r2SCAN meta-GGA gives the (120) surface of CdZnO2 in Pna21 a surface formation energy of 0.99 J/m^2.